[r2SCAN+rVV10] SrCaMgAsP (Cmc21): isochoric specific heat capacity (298 K) = 0.449 kJ/(kg K)
[r2SCAN + SOC] HfS2 (hafnium disulfide) (R-3m), free carriers (electrons) (remark: The undoped crystal's own electrons and holes change the coefficient by 10 μV/K or more up to 10¹⁸ per cm³ at 900 K, and the second set's often at heavier doping and lower temperature too. Those values hang on the gap, and on giving electrons and holes the same relaxation time. r2SCAN usually makes a gap too narrow. HSE06 gives these bands a gap of 1.75 eV): maximum S²σ/τ at room temperature = 16 ×10¹⁰ W/(m K² s), maximum S²σ/τ at 600 K = 43 ×10¹⁰ W/(m K² s), maximum S²σ/τ at 900 K = 78 ×10¹⁰ W/(m K² s)
[HSE06 + SOC] Hg2Cd2ZnTe5 (I-4m2): Seebeck coefficient α at room temperature without doping = -766 μV K⁻¹, Seebeck coefficient α at 600 K without doping = -396 μV K⁻¹, Seebeck coefficient α at 900 K without doping = -268 μV K⁻¹
[r2SCAN+U] FeScIn2O6 (R3), at 300 K: frequency at 50% cumulative lattice thermal conductivity = 67 cm^-1, frequency at 90% cumulative lattice thermal conductivity = 146 cm^-1
[r2SCAN] kieserite-type MgSeO4·H2O: calculated direct gap Eg^dir = 4.56 eV
[r2SCAN and HSE06] Gd2WO6 (P212121): optical permittivity ε_opt = 4.17, ε_ionic = 14.8, real part of the refractive index = 2.04, Δn = 0.029, sub-bandgap reflectance = 0.117, electronic polarizability = 14.8 Å³ per formula unit
[r2SCAN + SOC] LaTe2 (lanthanum ditelluride) (Pma2) (remark: The undoped crystal's own electrons and holes change the coefficient by 10 μV/K or more up to 10²⁰ per cm³ at 300 K, up to 10²⁰ at 600 K and up to 10²⁰ at 900 K, and the second set's often at heavier doping and lower temperature too. Those values hang on the overlap, and on giving electrons and holes the same relaxation time. r2SCAN can close a real gap. HSE06 gives these bands no gap): thermoelectric power of the undoped crystal at room temperature with density-of-states scattering = 90 μV K⁻¹, thermoelectric power of the undoped crystal at 600 K with density-of-states scattering = 108 μV K⁻¹, thermoelectric power of the undoped crystal at 900 K with density-of-states scattering = 104 μV K⁻¹
[HSE06 + SOC] PtS2 (platinum disulfide) (R-3m), free carriers (electrons): Seebeck coefficient α for a doping density of 1e+18/cm³ at 900 K = -763 μV K⁻¹, Seebeck coefficient α for a doping density of 1e+19/cm³ at 900 K = -566 μV K⁻¹, Seebeck coefficient α for a doping density of 1e+20/cm³ at 900 K = -369 μV K⁻¹, Seebeck coefficient α for a doping density of 1e+21/cm³ at 900 K = -179 μV K⁻¹
[r2SCAN+rVV10] CsNdS2 (R-3m), at 300 K: lattice thermal conductivity κL = 3.4 W m-1 K-1, κL (isotopically pure) = 3.5 W m-1 K-1, lattice thermal conductivity of a polycrystal with 100 nm grains = 2.5 W m-1 K-1, lattice contribution to the thermal diffusivity = 2.7 mm²/s, ρc_v = 1.28 MJ/(m³ K), heat-capacity-weighted relative anharmonic linewidth (% of phonon frequency) = 1.7
[r2SCAN+U+rVV10] KFeBr3 (Pnma): 1D u_rms(K) at 0 K = 0.067 Å, 1D u_rms(Fe) at 0 K = 0.052 Å, 1D u_rms(Br) at 0 K = 0.049 Å
[r2SCAN+rVV10] Ba6TeSe3S2 (C2/m): Ba a-axis RMS displacement at 298 K = 0.106 Å, r.m.s. amplitude of vibration of barium parallel to the b axis at 298 K = 0.104 Å, root mean square atomic displacement (Ba, ∥ c, 298 K) = 0.104 Å, Te a-axis RMS displacement at 298 K = 0.105 Å, r.m.s. amplitude of vibration of tellurium parallel to the b axis at 298 K = 0.102 Å, root mean square atomic displacement (Te, ∥ c, 298 K) = 0.099 Å
[r2SCAN] BaAuScS3 (P21/m) (remark: has imaginary modes): most imaginary phonon frequency = -28 cm^-1
[r2SCAN+U] ZnCrP2O7 (P-1), at 300 K: frequency at 50% cumulative lattice thermal conductivity = 71 cm^-1, frequency at 90% cumulative lattice thermal conductivity = 257 cm^-1
[r2SCAN+rVV10] Sr2MnHfSe5 (Cmc21): 1D u_rms(Sr) at 0 K = 0.047 Å, 1D u_rms(Mn) at 0 K = 0.052 Å, 1D u_rms(Hf) at 0 K = 0.036 Å, 1D u_rms(Se) at 0 K = 0.044 Å
[r2SCAN] PrRuGe (P4/nmm): electron-phonon resistivity at 300 K = 61.0 μΩ-cm
[r2SCAN] AgMg2InS4 (Cm) (remark: signs depend on the cell's orientation): optical-phonon contribution to the Pockels tensor element r31 = 2.20 pm/V, optical-phonon contribution to the Pockels tensor element r62 = -0.40 pm/V, optical-phonon contribution to the Pockels tensor element r23 = 1.29 pm/V, optical-phonon contribution to the Pockels tensor element r53 = 1.16 pm/V, optical-phonon contribution to the Pockels tensor element r11 = 1.10 pm/V, optical-phonon contribution to the Pockels tensor element r21 = 0.64 pm/V